Simulation summary

Formula, Space group, Method, Remark, Result
Ga2GeSe, I-42d, hybrid DFT (HSE06), -, modulus of rigidity (Hill average) 35.29 GPa; VRH Young's modulus 88.05 GPa; C11 89.78 GPa; C12 44.18 GPa; C13 40.37 GPa; C33 93.90 GPa
Sc3BSn, Pm-3m, PET-OMAD-S (machine-learned potential), -, modulus of rigidity (Hill average) 68.47 GPa; VRH Young's modulus 161.6 GPa; C11 198.2 GPa; C12 27.01 GPa; C44 58.96 GPa; Poisson's ratio (Hill) 0.180
In7P2As2Sb3, R3m, PET-OMat-S (machine-learned potential), -, modulus of rigidity (Hill average) 21.09 GPa; VRH Young's modulus 54.34 GPa; C11 74.56 GPa; C12 28.06 GPa; C13 23.44 GPa; C33 85.78 GPa
ordered Mg2CuSn0.5Ge0.5, P-6m2, PET-MAD-S 1.6 (machine-learned potential), -, modulus of rigidity (Hill average) 23.20 GPa; VRH Young's modulus 61.42 GPa; C11 105.2 GPa; C12 70.19 GPa; C13 30.13 GPa; C33 74.83 GPa
LiBa2AgSb2, P-6m2, PET-MAD-S 1.6 (machine-learned potential), -, modulus of rigidity (Hill average) 27.46 GPa; VRH Young's modulus 65.96 GPa; C11 80.63 GPa; C12 19.08 GPa; C13 19.51 GPa; C33 57.31 GPa
ZnAlCl4, P-1, SevenNet-l3i5+D3(BJ) (machine-learned potential), -, modulus of rigidity (Hill average) 5.68 GPa; VRH Young's modulus 14.50 GPa; largest normal-mode wavenumber at the simulation cell's Brillouin-zone center 514.7 cm⁻¹; Poisson's ratio (Hill) 0.276
La4SnSe2S, I4/mmm, PET-OMat-S (machine-learned potential), -, modulus of rigidity (Hill average) 31.32 GPa; VRH Young's modulus 80.48 GPa; C11 145.2 GPa; C12 18.28 GPa; C13 19.09 GPa; C33 158.2 GPa
CaYPd6Au4, Immm, MACE-MPA-0 (machine-learned potential), -, modulus of rigidity (Hill average) 42.94 GPa; VRH Young's modulus 114.1 GPa; largest normal-mode wavenumber at the simulation cell's Brillouin-zone center 229.6 cm⁻¹; Poisson's ratio (Hill) 0.329; aggregate compressional wave velocity VP 3.887 km s⁻¹; shear sound speed (polycrystalline) 1.965 km s⁻¹
ordered InP0.6Sb0.4, I-4m2, PET-OMat-S (machine-learned potential), -, modulus of rigidity (Hill average) 24.03 GPa; VRH Young's modulus 61.65 GPa; C11 83.67 GPa; C12 21.49 GPa; C13 37.26 GPa; C33 66.59 GPa
CsAuH2, R-3m, PET-MAD-S 1.6 (machine-learned potential), doubtful: it relaxed to a cell whose proportions differ from the given one's by over 8%, modulus of rigidity (Hill average) 7.86 GPa; VRH Young's modulus 19.03 GPa; C11 20.97 GPa; C12 9.18 GPa; C13 3.17 GPa; C33 25.58 GPa
Y4Pt3Pd, P4/mmm, PET-OMat-S (machine-learned potential), -, modulus of rigidity (Hill average) 37.00 GPa; VRH Young's modulus 99.25 GPa; C11 152.6 GPa; C12 83.54 GPa; C13 76.76 GPa; C33 158.5 GPa
TiNbSnC, P6_3mc, PET-MAD-S 1.6 (machine-learned potential), -, modulus of rigidity (Hill average) 73.68 GPa; VRH Young's modulus 184.9 GPa; C11 212.2 GPa; C12 69.52 GPa; C13 87.97 GPa; C33 217.2 GPa
ReAlPb, I4mm, DFT (PBEsol), -, modulus of rigidity (Hill average) 95.75 GPa; VRH Young's modulus 233.9 GPa; C11 270.3 GPa; C12 107.5 GPa; C13 86.87 GPa; C33 184.0 GPa
Zr8Ni3Ge, P422, PET-OMat-S (machine-learned potential), -, modulus of rigidity (Hill average) 26.64 GPa; VRH Young's modulus 74.08 GPa; C11 153.5 GPa; C12 101.8 GPa; C13 91.32 GPa; C33 140.6 GPa
LaLu5Bi2O6, Cm, MACE-MPA-0 (machine-learned potential), doubtful: it relaxed to a cell whose proportions differ from the given one's by over 8%, modulus of rigidity (Hill average) 30.97 GPa; VRH Young's modulus 83.26 GPa; largest normal-mode wavenumber at the simulation cell's Brillouin-zone center 485.0 cm⁻¹; energy relative to the composition-weighted average of La3BiO3 and Lu3BiO3 in their C2/m forms 16.20 meV/atom; Poisson's ratio (Hill) 0.344; aggregate compressional wave velocity VP 3.668 km s⁻¹
RbCsAgAu3P2, Cm, PET-OMat-S (machine-learned potential), -, modulus of rigidity (Hill average) 3.79 GPa; VRH Young's modulus 10.85 GPa; largest normal-mode wavenumber at the simulation cell's Brillouin-zone center 421.8 cm⁻¹; energy relative to the composition-weighted average of RbCsAu4P2 and RbCsAg4P2 in their I-4m2 forms -4.485 meV/atom; Poisson's ratio (Hill) 0.431; aggregate compressional wave velocity VP 2.299 km s⁻¹
Sr2Cu2ZrSe5, C2/m, DFT (PBEsol), -, modulus of rigidity (Hill average) 28.13 GPa; VRH Young's modulus 71.90 GPa; Poisson's ratio (Hill) 0.278; aggregate compressional wave velocity VP 3.958 km s⁻¹; shear sound speed (polycrystalline) 2.195 km s⁻¹; Debye characteristic temperature from elastic data 258.1 K
HfTaW2C4, Cmmm, SevenNet-l3i5 (machine-learned potential), -, modulus of rigidity (Hill average) 96.60 GPa; VRH Young's modulus 262.3 GPa; Poisson's ratio (Hill) 0.358; aggregate compressional wave velocity VP 5.516 km s⁻¹; shear sound speed (polycrystalline) 2.595 km s⁻¹; Debye characteristic temperature from elastic data 388.5 K
Lu3NbN4, Cmmm, SevenNet-0 (machine-learned potential), -, modulus of rigidity (Hill average) 92.58 GPa; VRH Young's modulus 239.6 GPa; Poisson's ratio (Hill) 0.294; aggregate compressional wave velocity VP 5.341 km s⁻¹; shear sound speed (polycrystalline) 2.884 km s⁻¹; Debye characteristic temperature from elastic data 412.2 K
Sc3HfSn2C2, P3m1, SevenNet-l3i5 (machine-learned potential), -, modulus of rigidity (Hill average) 50.81 GPa; VRH Young's modulus 129.6 GPa; C11 169.8 GPa; C12 70.14 GPa; C13 61.15 GPa; C33 142.9 GPa
Hg5S2Te3, Imm2, Stillinger-Weber (force field), -, modulus of rigidity (Hill average) 16.88 GPa; VRH Young's modulus 45.55 GPa; Poisson's ratio (Hill) 0.350; aggregate compressional wave velocity VP 3.012 km s⁻¹; shear sound speed (polycrystalline) 1.448 km s⁻¹; Debye characteristic temperature from elastic data 156.1 K
Mg2Hg4STe5, P3m1, DFT (PBEsol), -, modulus of rigidity (Hill average) 13.02 GPa; VRH Young's modulus 35.34 GPa; C11 62.64 GPa; C12 32.78 GPa; C13 28.16 GPa; C33 68.07 GPa
Mg3TiRh4, R-3m, PET-MAD-S 1.6 (machine-learned potential), -, modulus of rigidity (Hill average) 78.95 GPa; VRH Young's modulus 199.1 GPa; C11 242.8 GPa; C12 86.66 GPa; C13 87.44 GPa; C33 240.1 GPa
LaBiAl2O6, Imm2, DFT (PBEsol), -, modulus of rigidity (Hill average) 108.5 GPa; VRH Young's modulus 271.7 GPa; Poisson's ratio (Hill) 0.252; aggregate compressional wave velocity VP 6.540 km s⁻¹; shear sound speed (polycrystalline) 3.766 km s⁻¹; Debye characteristic temperature from elastic data 563.2 K